[r2SCAN meta-GGA] Zn3Zr (P63/mmc): formation energy per atom = -0.3 eV atom⁻¹